{"compound": "pristine NiSi(010) in the Pnma setting with b as the smallest lattice parameter", "system": "surface Ni atom (bonded to 4 Si, and to Cl and W of the adsorbate; 0.3 Å above the adsorbate-free surface's top heavy atom) beside reacted WCl5 (split into Cl4W (on Ni and Si) and Cl (on Si)), adsorbate coverage of 0.89 per nm²", "method": "r2SCAN ΔSCF on r2SCAN+rVV10 geometries", "remark": "its lab check passed, but had no case like this; the thin slab distorts; the surface is metastable, as it has a lower form; its calibration, in a metal, may not carry over; other products may be lower", "Ni 2p3/2 core-level binding energy relative to EF (calibrated against one experimental peak) [eV]": 853.00}
{"compound": "clean TiN(100)", "system": "Ni atom (in C5H5Ni; bonded to 5 C, and to N of the surface) of reacted NiCp2 (split into C5H5Ni (on N) and C5H5 (on Ti)), adsorbate coverage of 0.86 per nm²", "method": "r2SCAN ΔSCF on r2SCAN+rVV10 geometries", "remark": "its lab check passed, but had no case like this; its calibration, in a metal, may not carry over; other products may be lower; less sure for a transition metal in a compound", "Ni 2p3/2 core-level binding energy relative to EF (calibrated against one experimental peak) [eV]": 852.70}
{"compound": "Ni(111) (clean surface)", "system": "surface Ni atom (bonded to H and 9 Ni; level with the adsorbate-free surface's top heavy atom; one of 2 alike) beside the adsorbed product of the step SiH4 → SiH3* + H*, adsorbate coverage of 1.20 per nm²", "method": "PBEsol ΔSCF on r2SCAN+rVV10 geometries", "remark": "its lab check passed, but had no case like this; its calibration, in a metal, may not carry over; the product may have lower forms; about the mean of a spin-split line", "Ni 2p3/2 core-level binding energy relative to EF (calibrated against one experimental peak) [eV]": 851.88}